Simulation summary

ScVRu2 [P4/mmm, #123] / r2SCAN meta-GGA / formation enthalpy -0.52 eV per atom
Ni5Cu [Amm2, #38] / r2SCAN meta-GGA / formation enthalpy 0.06 eV per atom
C12H16ClCuN4O5 [P-1, #2] / r2SCAN+rVV10 / formation enthalpy -0.13 eV per atom
Cs2Pr2NpSe6 [C2/m] / r2SCAN+rVV10 / formation enthalpy -1.91 eV per atom